Calculated properties

formula, symmetry, system, functional, remark, rigid separation energy (at a rigid opening of 0.15 Å) [J/m²], rigid separation energy (at a rigid opening of 0.3 Å) [J/m²], rigid separation energy (at a rigid opening of 0.45 Å) [J/m²], rigid separation energy (at a rigid opening of 0.56 Å) [J/m²], rigid separation energy (at a rigid opening of 0.6 Å) [J/m²], rigid separation energy (at a rigid opening of 0.8 Å) [J/m²]
titanium disilicide (TiSi2), "Cmcm, No. 63", "brittle cleavage parallel to the (110) crystallographic plane, C49, lattice axes ordered a < c < b, fracture plane in a 0.70 Å gap between atomic planes, Ti in the outer layer of each face", r2SCAN, r2SCAN probably overstates the clean faces' magnetism, 0.123, 0.424, 0.822, 1.138, 1.254, 1.813